## NiPbBr6 (R-3)
DFT (PBEsol) results
formation energy: -0.56 eV per atom